First-principles data

Formula & System & Functional & Lowest harmonic frequency [cm^-1] \\
\hline
gaseous Au2(C10H17N2)2 (C10H17N2 has SMILES CC1(C)CC2CC(C)(C)[N-]C2=N1) & from the crystal with space group Pbca, 4 formula units per primitive cell & rev-vdW-DF2 & 22 \\
gaseous C12H27S3Sb (SMILES CC(C)(C)[S][Sb]([S]C(C)(C)C)[S]C(C)(C)C) & from the crystal with space group P63, 2 formula units per primitive cell, an ordered model of a disordered crystal & rev-vdW-DF2 & 21 \\